Computed values

Task: estimate the GFN1-xTB (tight binding) result for Al3AsP2 (space group Imm2, orthorhombic).
Answer: bulk modulus B 69 GPa